Sc2SbS (001) surface [Pnma, #62], 19.6 Å thick film
functional: DFT-r2SCAN
DOS within ~0.2 eV of EF: 0.683 states/eV per atom

Y2SiSe (11-20) surface [R-3m, #166], 6.1 Å thick film
functional: DFT (LDA)
DOS within ~0.2 eV of EF: 0.867 states/eV per atom

AuCu5 (10-10) surface [P-62m, #189], 15.6 Å thick film
functional: r2SCAN+SOC
remark: doubtful
DOS within ~0.2 eV of EF: 0.302 states/eV per atom

La5RuTe4, (001)-oriented film, ca. 10 Å thick, in the ordered crystal's own setting, outermost Ru sites occupied by Ir
functional: TM
DOS within ~0.2 eV of EF: 0.849 states/eV per atom

Ti3CoS6 (11-20) surface [R-3, #148], 5.7 Å thick film
functional: DFT-HSE06
DOS within ~0.2 eV of EF: 0.275 states/eV per atom

CrRuIrGa (110) surface [F-43m, #216], 4.2 Å thick film
functional: DFT (LDA)
remark: not the ground state; doubtful
DOS within ~0.2 eV of EF: 1.032 states/eV per atom

Mg3Ga [Pm-3m], (311) surface, 11.7 Å film
functional: DFT (LDA)
DOS within ~0.2 eV of EF: 0.406 states/eV per atom

PtPd5 [C2/m, #12]
functional: DFT (LDA)
DOS within ~0.2 eV of EF: 2.174 states/eV per atom

Fe4Co (010) surface [Fmmm, #69], 7.9 Å thick film
functional: HSEsol
DOS within ~0.2 eV of EF: 0.428 states/eV per atom
spin polarisation of the electronic states near the Fermi level: -41.17 %
largest local spin magnetic moment μ_spin: 3.189 μB

Hf3Zr3AuSb2 (10-10) surface [P-62m, #189], 6.7 Å thick film
functional: DFT-PBEsol
DOS within ~0.2 eV of EF: 1.373 states/eV per atom

Hf2RuGe2 (100) surface [P4/mbm, #127], 9.6 Å thick film
functional: DFT-r2SCAN
DOS within ~0.2 eV of EF: 0.624 states/eV per atom

La2Rh2Pd (100) surface [P4/mbm, #127], 11.0 Å thick film
functional: DFT-r2SCAN
DOS within ~0.2 eV of EF: 0.374 states/eV per atom

VSn2 [P6_422, #181]
functional: DFT-PBEsol
DOS within ~0.2 eV of EF: 0.737 states/eV per atom
spin polarisation of the electronic states near the Fermi level: 28.07 %
largest local spin magnetic moment μ_spin: 0.474 μB

HfSnS2 [R-3m, #166]
functional: DFT-HSE06
DOS within ~0.2 eV of EF: 0.387 states/eV per atom
average Fermi velocity: 8.092 10⁵ m/s

NbTi2C3 (11-20) surface [P-3m1, #164], 9.2 Å thick film
functional: DFT-HSE06
DOS within ~0.2 eV of EF: 0.256 states/eV per atom

Ni7Zn3 (010) surface [C2/m, #12], 7.2 Å thick film
functional: HISS
remark: doubtful: the cells may be in different spin or electronic states, so their differences needn't come from the stated change
DOS within ~0.2 eV of EF: 0.196 states/eV per atom
spin polarisation of the electronic states near the Fermi level: 8.67 %
largest local spin magnetic moment μ_spin: 0.975 μB

WMo2Ge6 (010) surface [Immm, #71], 4.1 Å thick film
functional: DFT-PBEsol
DOS within ~0.2 eV of EF: 1.277 states/eV per atom

Pd8ZnIn2 (110) surface [C2/m, #12], 7.8 Å thick film
functional: DFT-r2SCAN
DOS within ~0.2 eV of EF: 0.410 states/eV per atom

Hf6GaP2 (10-10) surface [P-62m, #189], 6.2 Å thick film
functional: DFT-HSE06
DOS within ~0.2 eV of EF: 0.898 states/eV per atom

Y3Sc2 (001) surface [C2/c, #15], 8.3 Å thick film
functional: DFT-HSE06
DOS within ~0.2 eV of EF: 1.426 states/eV per atom

CaPtP [P-6m2, #187]
functional: HISS
DOS within ~0.2 eV of EF: 0.296 states/eV per atom
average Fermi velocity: 9.181 10⁵ m/s

RuRh4Pt4 [I4/mmm]
functional: rMS-RPBEl
DOS within ~0.2 eV of EF: 1.437 states/eV per atom

Nb4Ru5Zn [P4/mmm, #123]
functional: DFT-PBEsol
DOS within ~0.2 eV of EF: 0.985 states/eV per atom

Ca5PdAg4 (110) surface [P4/mmm, #123], 10.2 Å thick film
functional: DFT-HSE06
DOS within ~0.2 eV of EF: 0.422 states/eV per atom

Ca5LaN4 (010) surface [C2/m, #12], 7.2 Å thick film
functional: WC
DOS within ~0.2 eV of EF: 0.303 states/eV per atom

Ru2CoAl3 (101) surface [P4/mmm, #123], 5.6 Å thick film
functional: mTASK
remark: doubtful: the cells may be in different spin or electronic states, so their differences needn't come from the stated change
DOS within ~0.2 eV of EF: 0.852 states/eV per atom

VW2Si6 [I4/mmm, #139]
functional: DFT-r2SCAN
DOS within ~0.2 eV of EF: 0.253 states/eV per atom

Al4Si (001) surface [I4/m, #87], 14.1 Å thick film
functional: DFT (LDA)
DOS within ~0.2 eV of EF: 0.427 states/eV per atom

MoFe4 [I4/m, #87]
functional: DFT-r2SCAN
remark: doubtful
DOS within ~0.2 eV of EF: 0.520 states/eV per atom
spin polarisation of the electronic states near the Fermi level: 11.06 %
largest local spin magnetic moment μ_spin: 2.453 μB

Pt3Cu (110) surface [P4/mmm, #123], 7.7 Å thick film
functional: DFT-HSE06
DOS within ~0.2 eV of EF: 0.608 states/eV per atom

HfFeGe [P4/nmm, #129]
functional: DFT-r2SCAN
DOS within ~0.2 eV of EF: 0.488 states/eV per atom

Ce2Si7 (110) surface [Cmmm, #65], 22.8 Å thick film
functional: DFT-HSE06
DOS within ~0.2 eV of EF: 0.476 states/eV per atom